Calculated properties

- adsorbate-free Co(0001), surface Co atom (bonded to 9 Co, and to S of the adsorbate; 0.1 Å above the adsorbate-free surface's top heavy atom; one of 2 alike) beside intact adsorbed EtSH, adsorbed at a surface density of 1.19 × 10¹⁴ per cm²: r2SCAN ΔSCF on r2SCAN+rVV10 geometries (remark: its lab check passed, but had no case like this; at best metastable, as a reacted form is lower; about the mean of a spin-split line) ΔBE(Co 2p3/2) vs. the substrate peak -0.06 eV, initial-state part of BE(Co 2p3/2) − BE(substrate Co 2p3/2) -0.19 eV, final-state (screening) contribution to the Co 2p3/2 binding energy shift from the substrate line 0.13 eV
- (111)-oriented CoSi2 with a bare surface ending in the atomic planes Si, Co, Si, surface Co atom (bonded to 7 Si, and to C of the adsorbate; 0.3 Å below the adsorbate-free surface's top heavy atom) beside reacted Co(CO)3(NO) (split into C2CoNO3 (on Co and Si) and CO (on Co)), adsorbed at a surface density of 0.91 × 10¹⁴ per cm²: RPBE ΔSCF on r2SCAN+rVV10 geometries (remark: its lab check passed, but had no case like this; other products may be lower) ΔBE(Co 2p3/2) vs. the substrate peak 0.50 eV